Simulation summary

Compound; Case; Theory; Remark; A_iso(²⁹Si) [MHz]; Anisotropic part b of the silicon-29 hyperfine interaction (where A∥ = a + 2b) [MHz]
4H-SiC; complex formed by a boron substitutional on carbon and a phosphorus substitutional on silicon, 4H polytype, charge +1, spin 1/2, on the quasi-cubic site of C and the quasi-cubic site of Si, about C1 symmetry, nucleus: Si with 3 C at 1.87 to 1.91 Å and 1 B at 2.00 Å, 2.0 Å from the atom with the most spin; DD-PBE0 on HSE06 geometries; the isotropic part lacks core polarization; 1.25; -11.9